First-principles data

Compound, Case, Method, Remark, per-cell infrared absorption intensity for light polarized normal to the surface [km/mol]
"SiO2(101) (α-cristobalite, 4.9 single silanols/nm²)", "band of the bend of OH bonded to Si (mixed with the Si-O stretch of OH bonded to Si; motion of the slab's own bonds; the higher in wavenumber of 2 such; one mode per cell) at the reacting site before the step O-MoOCl3* + NH3 → O-MoOCl2(NH2)* + HCl (earlier: MoOCl4 binds at O-H and loses Cl as HCl), cell area 1.6 nm²", r²SCAN+rVV10, not checked against measurements, 3.7